Within G0W0@ωB97X-D3(BJ)//ωB97X-D3(BJ), gaseous WSF2 (name: difluorosulfidotungsten) (remark: not checked against measurements) is found to have a binding energy of occupied level 7 (counted from the highest, with levels of like energy grouped) of 17.3 eV, a binding energy of occupied level 8 (counted from the highest, with levels of like energy grouped) of 17.9 eV, a binding energy of occupied level 9 (counted from the highest, with levels of like energy grouped) of 21.4 eV and a binding energy of occupied level 10 (counted from the highest, with levels of like energy grouped) of 37.0 eV.
The etch step (*Cl)2(*O)2(*OH)InCl → the surface without it + InCl3(g) (InCl3 leaving; once the site has reacted with 3 HCl) on In2O3(111) (bixbyite, Ia-3, clean surface) (1.78 nm² surface cell) was studied in r2SCAN+rVV10, where its highest occupied level of the slab (before the step, relative to vacuum) equals -6.95 eV and its lowest unoccupied level of the slab (before the step, relative to vacuum) equals -5.53 eV.
The etch step (*O)SiF3 + HF(g) + NH3(g) → *OH + NH3(g) + SiF4(g) (HF breaking the last Si-O back bond, with NH3 as the proton's relay; once the site has reacted with 1 HF) on α-quartz SiO2(0001) with 9.7 F per nm² (1.44 nm² cell) was studied in transition-state theory on r2SCAN+rVV10 (remark: this method missed its lab check on barriers; a barrierless path may exist; the products lie above the transition state), where its log10 of the rate constant of crossing the barrier in s⁻¹ (from an intermediate, 25 °C) equals 2.2, its log10 of the rate constant of crossing the barrier in s⁻¹ (from an intermediate, 250 °C) equals 6.6 and its log10 of the rate constant of crossing the barrier in s⁻¹ (from an intermediate, 600 °C) equals 9.0.
interstitial H at the Σ5 (210)[001] symmetric tilt grain boundary in diamond-cubic Si (charge state q = 0, one solute per 0.99 nm² of boundary) was studied in HSE06 (remark: not checked against measurements), where its segregation energy from an interstitial site in bulk Si (negative if bound) (most stable site) equals -0.42 eV.
a slab model of the monoclinic Hf0.5Zr0.5O2 (001) surface (P21/c, free-standing, 6 cation layers) (alternate Hf and Zr planes, 2×1 cell, no passivation, 2 Sm for Hf and 1 V_O per 53 Å² of cell area, dopants in the innermost layers) was studied in LDA on r2SCAN+rVV10 geometries (remark: not checked against measurements; includes a rearrangement of a face), where its solution energy (taking up bixbyite Sm2O3 and giving off monoclinic HfO2) equals 0.391 eV per Sm.
the reaction Co(CO)3(NO)* → Co(CO)2(NO)* + CO* on Al/Co-terminated CoAl(110) precovered with 14.3 Al per nm² (0.91 nm² cell) was studied in harmonic transition-state theory on rev-vdW-DF2 (remark: this method missed its lab check on clean surfaces' barriers; the surface itself rearranges; only an estimate, as no saddle converged; may be too fast, as any rise to the separated fragments isn't counted), where its log10 of the reaction probability per collision from the gas (300 °C) equals 0.0.
Within HSE06//r2SCAN+rVV10, the removal of one surface atom as SiCl4(g) on 4H-SiC(0001) (top Si atoms each bonded to one H) after replacing 9.2 H/nm² with Cl (0.98 nm² surface cell) (remark: not checked against measurements; a rebuilt layer, which a real surface needn't reach; an upper bound; on the hexagonally stacked one of this polytype's two terraces) is found to have a removal energy (at the easiest site found, with any ligands taken from the surface) of 6.39 eV.
a near-interface Ga vacancy, Al2SiO5 on (0001) GaN (6.1 Å into the GaN from interface 1 (Ga-face (0001) GaN against Al2SiO5), site bonded to 4 N) was studied in r2SCAN (remark: one site in one model; the defect moves or rebonds away from this site; a broken-symmetry spin state; the same calculation in HSE06 missed its lab check), where its effective correlation energy U (charge +1) equals 0.06 eV.
the reaction Mo(CH2CHCH2)Cp(CO)2* + O* → Mo(CH2CHCH2)Cp(CO)* + CO2* on Mo(321) was studied in RPBE//rev-vdW-DF2 (remark: an adsorbate's ring lies on the surface, and has nearly left its metal; the barrier may be too low, as DFT didn't follow the whole path), where its activation barrier from the separately adsorbed reactants equals 2.29 eV.
a single adatom of Cr on a one-layer-thick WS2 sheet was studied in PBEsol (remark: the same calculation in r2SCAN+rVV10 missed its lab check on barriers; a closer site of lower spin may have been missed), where its hopping diffusion barrier in the easiest direction equals 0.286 eV.
Within r2SCAN+rVV10, an isolated Ni atom adsorbed at the B-type ledge of Co(0001) (triangular microfacet geometry) (remark: this method missed its lab check on barriers) is found to have a hopping barrier on the upper terrace of 0.030 eV, a hopping barrier along the step's foot of 0.308 eV, a barrier for descending the step by a hop, from its upper edge of 0.659 eV, a Ehrlich-Schwoebel barrier by a hop (descent saddle less terrace saddle) of 0.653 eV, a barrier for descending the step by exchange, from its upper edge of 0.053 eV and a Ehrlich-Schwoebel barrier by exchange (descent saddle less terrace saddle) of 0.046 eV.
Within r2SCAN, Cu diffusion along the Σ5(210)[001] STGB in fcc Ir (remark: this method missed its lab check) is found to have an energy of the substitutional Cu above the most stable state of Cu there of 0.00 eV, an energy of the pair of substitutional Cu and a vacancy on Ir sites above the most stable state of Cu there of 1.21 eV and an energy of the Cu interstitial or interstitialcy above the most stable state of Cu there of 0.55 eV.
Within ωB97M-V/SMD//B3LYP-D4 with 12 explicit outer waters and a learned potential's vibrations, the aqueous conversion of [Hf(H3SiO4)(OH)2(H2O)3]⁺ (octahedral, singlet, ligand bound by 1 O, protonated at O ×3) to [Hf(H3SiO4)(OH)2(H2O)4]⁺ (capped trigonal prismatic, singlet, ligand bound by 1 O, protonated at O ×3) (balanced by liquid water; ligand, in any protonation state: silicate) (remark: not checked against measurements; unsure by about 10 kJ/mol) is found to have a standard Gibbs energy change at 25 °C of 13.0 kJ/mol.
A Ga atom (with a share of the trapped electrons; neighbours O at 1.83, 1.92 and 1.94 Å; nearest metal Zn at 2.35 Å; 3.32 Å from the defect) at interstitial H (charge -1; as a hydroxyl; nearest metals Zn at 2.5 Å, Ga at 2.6 Å, Ga at 2.6 Å, Zn at 2.7 Å and Zn at 2.9 Å) in Ga-Zn-O in the amorphous phase (Ga:Zn at. ratio 1:1) was studied in r2SCAN (remark: a learned potential made the glass; metals trap two of the electrons), where its gain of s electrons in the atom's sphere (relative to the same atom without the defect) equals 0.12.
Within HSE06, the F_O–Y_Hf center in baddeleyite-type hafnia (charge -1, spin 1/2, on the O site with 3 Hf at a mean 2.08 Å, about C1 symmetry, nucleus: O with 4 Hf at 2.12 to 2.29 Å, 2.12 Å from the atom with the most spin) is found to have a principal ¹⁷O hyperfine value (smallest in size) of 2.18 MHz, a principal ¹⁷O hyperfine value (middle in size) of 3.49 MHz, a principal ¹⁷O hyperfine value (largest in size) of -18.6 MHz and a core-polarization part of the isotropic ¹⁷O hyperfine coupling of 4.18 MHz.
Within r2SCAN, a Ge vacancy near the interface of GeO2 on Ge(001) (8.4 Å into the Ge from interface 2, at a site bonded to 4 Ge, Fermi level at the VBM of Ge, against Ge) (remark: one site in one model; not checked against measurements) is found to have a formation energy (charge 0) of 2.90 eV and a formation energy (charge -4) of 3.96 eV.